Task: estimate the HSE06 result for Ni8Zn (space group I4/mmm).
Answer: total magnetic moment per atom 0.61 μB per atom